Q: What does r²SCAN give for amorphous Fe59Co18Nb16P7 (remark: a learned potential made the glass)?
A: The harmonic heat capacity at 500 K is 0.399 J/(g K) and the harmonic heat capacity at 600 K is 0.403 J/(g K).

Q: What does r²SCAN+rVV10 give for amorphous Si63N27C10 at 2.537 g/cm³ (remark: a learned potential made the glass; this method failed its lab check; its conductivities tend to be low)?
A: The AF thermal conductivity at 300 K is 0.863 W/(m·K) and the thermal diffusivity at 300 K is 0.468 mm²/s.

Q: What does r²SCAN give for glassy Co45B34Fe21 (remark: a learned potential made the glass)?
A: The mass density (ρ) is 7.63 g/cm³.

Task: estimate the r²SCAN result for amorphous Zr75Ti18Si7 (remark: a learned potential made the glass; some cells are partly ordered).
Answer: mass density (ρ) 6.10 g/cm³

Q: What does r²SCAN+rVV10 give for Hf0.79Zr0.21O1.797N0.135 glass (remark: a learned potential made the glass)?
A: The Cahill-Pohl minimum thermal conductivity at 300 K is 0.93 W/(m·K), the Cahill-Pohl minimum thermal conductivity at high temperature is 1.0 W/(m·K), the longitudinal wave velocity is 4.90 km s⁻¹ and the v_T is 2.52 km s⁻¹.

Task: estimate the r²SCAN+rVV10 result for 42.9Al2O3–37.1HfO2–20SrO glass (mol%) (remark: a learned potential made the glass).
Answer: mass density (ρ) 5.216 g/cm³, Young's modulus 126.347 GPa, mean cationic coordination number ⟨CN⟩ 5.284, bond length (mean) 2.044 Å and formation energy per atom -3.382 eV/atom

Q: What does r²SCAN with HSE06's shift give for Sb34In11Te55 glass (remark: a learned potential made the glass; this method failed a lab check: Tauc gap, between like materials)?
A: The calculated optical gap E_opt from Tauc extrapolation is 0.674 eV.

Q: What does r²SCAN+rVV10 give for 55.6ZrO2–33.3TiO2–11.1Bi2O3 glass (mol%) (remark: a learned potential made the glass; this method failed its lab check; its conductivities tend to be low)?
A: The Allen–Feldman κ at 100 K is 0.412 W/(m·K), the Allen–Feldman κ at 150 K is 0.596 W/(m·K), the Allen–Feldman κ at 200 K is 0.731 W/(m·K), the Allen–Feldman κ at 250 K is 0.826 W/(m·K), the Allen–Feldman κ at 400 K is 0.978 W/(m·K) and the Allen–Feldman κ at 500 K is 1.02 W/(m·K).

Task: estimate the r²SCAN+rVV10 result for amorphous In90Zn10 oxide (remark: a learned potential made the glass; this method failed its lab check; its conductivities tend to be low).
Answer: Allen–Feldman κ at 600 K 0.876 W/(m·K)

Q: What does HSE give for an Ag_Nb center in Nb28.57O71.43 glass (mean over sites) (remark: this method failed its lab check; a learned potential made the glass; only 1 of 6 sites gave a value)?
A: The effective correlation energy U for charge state -1 is 0.74 eV.

Task: estimate the r²SCAN+rVV10 result for 34SiO2–7TiO2–59TeO2 glass (mol%) (remark: a learned potential made the glass).
Answer: optical dielectric constant 3.71 and ε(0) 14.3

Q: What does r²SCAN+rVV10 give for Si0.69Y0.31O0.738N0.738 glass (remark: a learned potential made the glass)?
A: The mean Z*_N is -2.42 e, the mean Z*_O is -2.09 e, the mean Z*_Si is 3.16 e and the mean Z*_Y is 3.67 e.

Q: What does r²SCAN with HSE06's shift give for 41.3HfO2–20Al2O3–13.3La2O3–25.3TiO2 glass (mol%) (remark: a learned potential made the glass)?
A: The calculated optical gap E_opt from Tauc extrapolation is 4.711 eV and the refractive index (633 nm) is 2.009.

Task: estimate the r²SCAN+rVV10 result for 69ZnO–8.6Ga2O3–16.1SnO2–6.3In2O3 glass (mol%) (remark: a learned potential made the glass; this method failed its lab check; its conductivities tend to be low).
Answer: Allen–Feldman κ at 100 K 0.471 W/(m·K), Allen–Feldman κ at 150 K 0.615 W/(m·K), Allen–Feldman κ at 200 K 0.711 W/(m·K), Allen–Feldman κ at 250 K 0.777 W/(m·K), Allen–Feldman κ at 400 K 0.875 W/(m·K) and Allen–Feldman κ at 500 K 0.904 W/(m·K)

Q: What does r²SCAN+rVV10 give for amorphous Ta50Bi26Nb24 oxide (remark: a learned potential made the glass; this method failed its lab check; its conductivities tend to be low)?
A: The Allen–Feldman κ at 100 K is 0.312 W/(m·K), the Allen–Feldman κ at 150 K is 0.420 W/(m·K), the Allen–Feldman κ at 200 K is 0.501 W/(m·K), the Allen–Feldman κ at 250 K is 0.560 W/(m·K), the Allen–Feldman κ at 400 K is 0.663 W/(m·K) and the Allen–Feldman κ at 500 K is 0.697 W/(m·K).

Task: estimate the r²SCAN+rVV10 result for amorphous Si86Sr8Al6 oxide (remark: a learned potential made the glass; the cells have voids).
Answer: mean Z*_Al 2.71 e, mean Z*_O -1.65 e, mean Z*_Si 3.21 e and mean Z*_Sr 2.44 e